Calculated properties

| crystal | space group | theory | site moments (Ce) [μB] |
|---|---|---|---|
| LaCeO2Te | I4mm | DFT (r2SCAN) | 0.92 |